DFT results

bare Ni(111), ordered monolayer of the phosphonic acid C12H11O3P (R-PO(OH)2 → RPO3H* + ½ H2, R = biphenyl-4-yl), 4.81 molecules per nm², 2 per cell
functional: BEEF-vdW on rev-vdW-DF2 geometries
remark: this kind of calculation missed its lab check; such changes were mostly too negative
work function difference (coated minus uncoated): -1.42 eV

beta-Ga2O3 in C2/m, Fe on Ga's site next to Ge on Ga's site, charge 0, spin 2, on the Ga site with 4 O at a mean 1.84 Å and the Ga site with 6 O at a mean 2.00 Å, about C1 symmetry, nucleus: Fe with 6 O at 2.00 to 2.20 Å, part of the defect and with the most spin
functional: DD-PBE0 on HSE06 geometries
net unpaired spin inside the atomic Voronoi polyhedron: 3.705 electrons